Computed values

Task: estimate the optPBE-vdW result for the (110) facet of AgCu<sub>3</sub> in P4/mmm, No. 123 (9.5 Å slab) (remark: doubtful: it includes the strain energy of another functional's geometry).
Answer: surface energy γ 1.2 J m⁻²

Q: What does PBEsol give for the point defect Pb<sub>Sr</sub> in α-SrCN<sub>2</sub> (1/8 substitution)?
A: The energy of substitution is 4.0 eV.

Task: estimate the TM result for the point defect I<sub>Se</sub> (next to 3 Cd and 1 Zn) in Cd<sub>3</sub>ZnSe<sub>2</sub>Te<sub>2</sub> in Pm, No. 6 (1/8 substitution) (remark: doubtful: it includes the strain energy of another functional's geometry).
Answer: energy of substitution 1.2 eV

Task: estimate the MACE-MPA-0 (machine-learned potential) result for VAl<sub>5</sub> in P6<sub>3</sub>22, No. 182.
Answer: bulk modulus B 105 GPa

Q: What does HSE06 give for a free-standing 2D crystal of GeP?
A: The calculated largest energy gap near the Fermi level is 1.999 eV and the calculated energy separation between the highest filled and lowest empty states is 1.999 eV.

Task: estimate the LDA result for the (110) surface of Al2GeSe in I-42d (10.1 Å film).
Answer: ionisation energy 5.2 eV

Q: What does rev-vdW-DF2 give for the point defect Ir<sub>Co</sub> in FeCoSi in Pnma, No. 62 (x_Ir = 25%)?
A: The DOS near E<sub>F</sub> (about ±0.4 eV) is 1.102 states/eV per atom, the spin polarisation near the Fermi level is -15.16 %, the total spin magnetic moment of the cell is 2.683 Bohr magnetons and the maximum site-projected spin moment is 1.488 Bohr magnetons.

Q: What does PBEsol give for the (101) facet of Mg<sub>5</sub>Ag<sub>4</sub>Zn in P4/mmm, No. 123 (9.8 Å slab)?
A: The surface energy γ is 1.2 J m⁻².

Q: What does SCAN give for the point defect Pb<sub>Si</sub> (next to 4 Hf and 4 Si) in ZrSi2-type HfSi<sub>2</sub> (x_Pb = 25%)?
A: The DOS near E<sub>F</sub> (about ±0.4 eV) is 0.280 states/eV per atom.

Task: estimate the GW (G0W0 from HSE06) result for Zn<sub>3</sub>BiI<sub>3</sub> in Pm, No. 6.
Answer: calculated electronic band gap 1.6 eV

Q: What does r2SCAN give for PtCu<sub>2</sub> in I4<sub>1</sub>/amd, No. 141?
A: The ΔH<sub>f</sub> is -0.2 eV atom⁻¹.

Task: estimate the PBEsol result for the (100) facet of La<sub>2</sub>Ru<sub>2</sub>Al in Immm, No. 71 (4.0 Å slab).
Answer: E<sub>vac</sub> − E<sub>F</sub> 2.9 eV